Q: What does r²SCAN+rVV10 give for BeFrCl3 [C2/m, monoclinic]?
A: The energy offset between the first and second valence bands is 0.00 eV.

Q: What does r2SCAN give for Na5H7Se4O18 [P-1, triclinic]?
A: The electron effective mass at 23° from [1−1−1] is 0.59 mₑ, the electron effective mass at 15° from [101] is 0.62 mₑ and the electron effective mass at 16° from [110] is 0.63 mₑ.

Task: estimate the r²SCAN+rVV10 result for VTe3 [P21/m, monoclinic].
Answer: elastic tensor component C44 17.9 GPa, elastic tensor component C55 9.5 GPa, elastic tensor component C66 6.0 GPa, elastic tensor component C15 -3.0 GPa, elastic tensor component C25 -2.6 GPa and elastic tensor component C35 -0.1 GPa

Q: What does r²SCAN+U give for K2NpCl7 [C2/c]?
A: The on-site magnetic moment m_Np is 2.22 μB.

Q: What does r2SCAN give for Rh4LaBa2Sb3 [P-4m2, tetragonal]?
A: The ΔHf is -0.85 eV atom⁻¹.

Q: What does r2SCAN give for Sn2AgMg [P4/mmm, tetragonal]?
A: The Bader volume averaged over Mg sites is 7.2 Å^3, the Bader volume averaged over Ag sites is 23.2 Å^3 and the Bader volume averaged over Sn sites is 29.7 Å^3.

Task: estimate the r2SCAN result for MoTi7N8 [Fm-3m, cubic].
Answer: modulus of rigidity 191 GPa, Young's modulus E 474 GPa, transverse contraction ratio 0.24, density 5.91 g/cm3, bulk modulus (K) 305 GPa and A^U 0.22

Q: What does r²SCAN+U give for CrNiSbO6 [P42nm, tetragonal]?
A: The magnetic moment per atom is 0.00 μB per atom.

Task: estimate the HSE06 result for Al2SeS2 [I41md, tetragonal].
Answer: calculated direct gap Eg^dir 3.93 eV and calculated Eg (with SOC) 3.78 eV

Task: estimate the r2SCAN result for La3Ge2Si4 [C2/m].
Answer: interband part of Im ε(ω) at a photon energy of 0.5 eV 61, interband part of Im ε(ω) at a photon energy of 0.75 eV 38, interband part of Im ε(ω) at a photon energy of 1 eV 34, interband part of Im ε(ω) at a photon energy of 1.25 eV 29, interband part of Im ε(ω) at a photon energy of 1.5 eV 26 and interband part of Im ε(ω) at a photon energy of 2 eV 16

Task: estimate the r²SCAN+rVV10 result for AlLiNa2Sb2 [Ibam, orthorhombic].
Answer: average electron effective mass 0.57 mₑ

Q: What does r²SCAN shifted to the HSE06 gap give for KNa2YSi6O15 [Imma]?
A: The refractive index along the a axis at 589 nm is 1.56, the real part of the refractive index for E ∥ b at 589 nm is 1.55 and the refractive index along the c axis at 589 nm is 1.56.